{"formula": "tetragonal K2CdSnS4", "sg": "#121", "case": "+1% biaxial strain in the (110) plane", "xc": "DFT-PBEsol", "calculated band gap [eV]": 2.10, "expt.": "unstrained K2CdSnS4 (monoclinic): band gap = 2.2 eV"}
{"formula": "tetragonal Sr2Mn2OTe2F2", "sg": "#139", "case": "-0.5% uniaxial strain along [110]", "xc": "DFT-HSE06", "lowest optical phonon at the zone centre (negative if imaginary) [cm⁻¹]": 71.33}
{"formula": "trigonal Ba2SrZn2", "sg": "#164", "xc": "MACE-MPA-0 (machine-learned potential)", "lowest optical phonon at the zone centre (negative if imaginary) [cm⁻¹]": 59.25}
{"formula": "monoclinic ordered Mg0.25Cd0.25Hg0.25Zn0.25Se", "sg": "#6", "xc": "MACE-MPA-0 (machine-learned potential)", "shear modulus (Hill average) [GPa]": 16.14, "Young's modulus (Hill average) [GPa]": 43.13, "Poisson's ratio (Hill average)": 0.336, "longitudinal speed of sound in a polycrystal [km/s]": 3.496, "transverse speed of sound in a polycrystal [km/s]": 1.738, "elastic Debye temperature [K]": 191.4}
{"formula": "tetragonal KCu2SbSe4", "sg": "#121", "xc": "HISS", "remark": "doubtful: it relaxed to a cell whose proportions differ from the given one's by over 8%; without LO-TO splitting", "highest zone-center phonon [cm-1]": 269}
{"formula": "Rh4Co", "sg": "C2/m", "xc": "DFT-HSE06", "magnetic moment [μB/atom]": 0.54}
{"formula": "rhombohedral LiNbSO6", "sg": "#146", "xc": "DD-RSH-CAM", "calculated smallest direct gap [eV]": 4.959}
{"formula": "RuPtO4", "sg": "Cmmm", "case": "-1.2% biaxial strain in the (001) plane", "xc": "SevenNet-0 (machine-learned potential)", "remark": "without LO-TO splitting", "highest zone-center phonon [cm-1]": 682}
{"formula": "hexagonal Mo2P3", "sg": "#187", "case": "+1.5% biaxial strain in the (0001) plane", "xc": "revTPSS", "density of states within about 0.2 eV of the Fermi level [states/eV per atom]": 0.224, "energy relative to the unstrained cell [meV/atom]": 5.462, "mean in-plane stress, positive in tension [GPa]": 3.773}
{"formula": "BaRu2O6", "sg": "P-31m", "xc": "DFT-PBEsol", "volume [Å³/atom]": 14.5}
{"formula": "RbGeH3", "sg": "P21/m", "xc": "DFT (LDA)", "hole mass (harmonic mean over directions) [m_e]": 1.333, "shear modulus (Hill average) [GPa]": 8.50, "Young's modulus (Hill average) [GPa]": 21.74, "highest zone-centre vibration of the computed cell [cm⁻¹]": 1736, "Poisson's ratio (Hill average)": 0.279, "longitudinal speed of sound in a polycrystal [km/s]": 2.922}
{"formula": "In3GaAlSb5", "sg": "Imm2", "xc": "DFT-r2SCAN", "density [g/cm³]": 5.335, "mean distance to the nearest neighbour [Å]": 2.744, "lattice constant a [Å]": 4.520, "lattice constant b [Å]": 4.520, "lattice constant c [Å]": 31.99, "mean distance from the Sb site to its 4 nearest neighbours [Å]": 2.770}